| Formula | System | Theory | Remark | Impurity segregation energy at its preferred segregation site, relative to its preferred site in bulk copper (negative if bound) [eV] |
|---|---|---|---|---|
| Zn solute at the fcc Cu Σ7 (321)[1̄11] STGB | solute coverage 1.05 atoms/nm² | DFT (r2SCAN) | this method missed its lab check | -0.13 |